With DFT-PBEsol, we obtain for CsNO3 (Pmmn) (+2% (100) biaxial strain, out-of-plane dimension fixed) (remark: without LO-TO splitting) a top optical phonon of 1387 cm⁻¹.
With PET-OMAD-S (machine-learned potential), we obtain for Mg4RhPd (P4/mmm) a shear modulus (Hill average) of 37.47 GPa, a Young's modulus (Hill average) of 94.60 GPa, an elastic constant C11 of 115.2 GPa, an elastic constant C12 of 64.50 GPa, an elastic constant C13 of 51.52 GPa and an elastic constant C33 of 66.79 GPa.
With DFT-PBEsol, we obtain for ZnGeAsSb (Cc) a calculated band gap of 0.00 eV.
Calculations on Ti3N4 (I-43d) (constrained to the Zr3N4 lattice) with GW (G0W0 from r²SCAN) yield a calculated smallest direct gap of 1.042 eV.